The recoil ejection of Cu from the surface of clean Cu(111) surface after addition of 18.2 H/nm² (surface-normal outward recoil, E$_{r}$ = 5.688 eV, Cu with 9 Cu-Cu / 3 Cu-H bonds to the surface, 0.85 Å below the topmost atom, lateral cell 0.66 nm², 0 K, one trajectory) was studied in r2SCAN molecular dynamics, where its sphere-integrated magnetic moment on the Cu after 13.95 fs equals 0.00 μB, its sphere-integrated magnetic moment on the Cu after 24.95 fs equals 0.00 μB, its sphere-integrated magnetic moment on the Cu after 38.15 fs equals 0.00 μB, its sphere-integrated magnetic moment on the Cu after 53.55 fs equals 0.00 μB, its sphere-integrated magnetic moment on the Cu after 71.15 fs equals 0.00 μB and its sphere-integrated magnetic moment on the Cu after 93.15 fs equals 0.00 μB.